Simulation summary

monoclinic Mg4CdHgZn2Se8 in Pm, #6 by WC (remark: doubtful: it includes the strain energy of another functional's geometry) => ΔHf -0.9 eV per atom
monoclinic Cs4In2SeCl9 in Cm, #8, far configuration by HSE06 (remark: doubtful: it includes the strain energy of another functional's geometry) => pair association energy (negative favors association) -1.049 eV
monoclinic ordered SnS1.5Se0.5 in C2/m, #12, sheet, N = 2 layers by PBEsol+D3 => E_vac − E_VBM 6.3 eV
PdTe2 in P-3m1, Se substituting for Te, 1 in 36 by LDA (remark: doubtful: it includes the strain energy of another functional's geometry) => substitutional energy 0.1 eV
orthorhombic SrAu2SnSe4 in I222, #23, (010) facet, 15.8 Å thick layer by r2SCAN => surface energy γ 0.3 J/m²
CaAl2Te4, (100) film, about 12 Å thick (on the ordered crystal's own axes), with Se for the outermost Te by PBEsol => average distance from each atom to its closest neighbor 2.637 Å, geometric thickness (center to center of the outermost atoms) 10.53 Å, nearest-neighbor distance between a substituted site and the rest of the film 2.397 Å
monoclinic Zr2VTe4 in C2/m, #12, (110) facet, 11.2 Å thick layer by PBEsol => net magnetic moment μ 0.4 Bohr magnetons per atom
cubic CoPt7 in Fm-3m, #225 by OFR2 => ΔHf 0.0 eV per atom
alpha-TiAu, Ge_Au defect, 1 of 16 replaced by PBEsol => substitutional energy 0.3 eV
Li2NiO2, (0001) film, ~10 Å thick, outermost Li replaced by Cu by AM05 => electronic DOS in a window of about ±0.2 eV centered on the Fermi energy 0.261 states/eV per atom, spin polarisation of the electronic states near the Fermi level 32.80 %, maximum local spin moment 1.403 Bohr magnetons
Na2LiCoH6, (110) film, ~7 Å thick, outermost H replaced by Cl by mTASK (remark: doubtful: the cell's symmetry or starting geometry may have kept it from a lower structure) => work function Φ 3.2 eV
CaCuP2, (100) film, approximately 10 Å thick, indexed in the unit cell of the ordered structure by TASK => work function Φ 3.2 eV
monoclinic Hf2Nb3C2N3 in C2/m, #12, (100) facet, 9.2 Å thick layer by r2SCAN => average distance from each atom to its closest neighbor 2.096 Å, slab thickness d between the centres of the outermost atoms 7.978 Å, minimum atomic pair distance r_min 1.946 Å
tetragonal ordered MoGe0.75Si1.25 in P4mm, #99, Ta_Mo defect (site 4 of 4), 1 of 16 replaced by PBEsol => electronic DOS in a window of about ±0.4 eV centered on the Fermi energy 0.200 states/eV per atom
Ca3InN3 in P63/m, neutral H interstitial, 28-atom cell by PBEsol => calculated largest Eg near the Fermi energy 0.259 eV, calculated gap between the highest occupied and lowest unoccupied levels 0.000 eV
Ti5TaCo6, (010) film, ~12 Å slab cut parallel to the {110} planes of the cubic parent structure by r2SCAN (remark: doubtful) => electronic DOS in a window of about ±0.2 eV centered on the Fermi energy 0.672 states/eV per atom, spin polarisation of the electronic states near the Fermi level 47.18 %, maximum local spin moment 1.322 Bohr magnetons
trigonal CoNiCu2 in P3m1, #156, (11-20) facet, 5.0 Å thick layer by HSE06 => net magnetic moment μ 0.7 Bohr magnetons per atom
monoclinic TaNbO5 in P2/m, #10 by r2SCAN => unit-cell parameter a 6.215 Å, cell length b 3.782 Å, c-axis length 7.337 Å
Mg3AuAg2 in P-3m1, neutral Ag-on-Au antisite, 36-atom cell by MS-B86bl (remark: doubtful) => electronic DOS in a window of about ±0.4 eV centered on the Fermi energy 0.262 states/eV per atom
trigonal MgCdZn2S4 in P3m1, #156 by PBEsol => single-crystal elastic constant C13 45.41 GPa, single-crystal elastic constant C33 120.6 GPa, single-crystal elastic constant C44 19.63 GPa, Poisson's ratio (Voigt–Reuss–Hill average) 0.343
rhombohedral Sc4Au3In in R-3m, #166, (11-20) facet, 7.2 Å thick layer by SOGGA => work function Φ 3.8 eV
orthorhombic Ca2MgPd2 in Immm, #71, (100) facet, 8.6 Å thick layer by r2SCAN => electronic DOS in a window of about ±0.2 eV centered on the Fermi energy 0.493 states/eV per atom
monoclinic ordered Ga0.5Al0.5Cl2 in P2_1/c, #14, (001) facet, 14.1 Å thick layer by HSE06 => E_vac − E_VBM 7.6 eV
tetragonal La6Ga2NO in I4/mmm, #139, Ce_La defect, 1 of 18 replaced by PBEsol => unit-cell parameter a 7.024 Å, c-axis length 9.873 Å, average distance from the dopant site to its 2 nearest neighbors 2.397 Å, per-atom volume change ΔV/V0 -0.615 %